First-principles data

| formula | space group | system | functional | remark | computed band gap [eV] |
|---|---|---|---|---|---|
| cubic perovskite YAlO3 | Pm-3m | - | TASK | - | 4.23 |
| YLuNi4Sb2 | P-6m2 | 1 + 1 superlattice | LDA (VWN) | - | 0.00 |
| CaLaSe2 | P4/mmm | - | WC | - | 0.00 |
| MnWO4 | P2/c | - | r2SCAN+rVV10 | not the ground state | 1.34 |
| ordered Si0.5Ge0.5S2 | P21 | - | HSE06+D3 | - | 3.84 |
| SiP | - | 2D sheet, two layers, turned 180°, P over a hollow | HSE06+D3 | - | 1.66 |
| NaCdInS3 | Cm | - | TPSSh | - | 2.23 |
| ordered Sc3Si0.5Ge0.5S2 | Pmmn | 2 + 2 superlattice | LDA | - | 0.00 |
| In2AsP | Cm | - | PBEsol | doubtful: the gap is so narrow that the bands may be crossed or inverted | 0.11 |
| TiAg | Pmma | - | HISS | - | 0.00 |
| Mg3Cd3SeSTe4 | Cm | 1 + 1 superlattice | HSE06 | - | 2.00 |
| CoNiInBi | Pmn21 | - | HSE06 | - | 0.00 |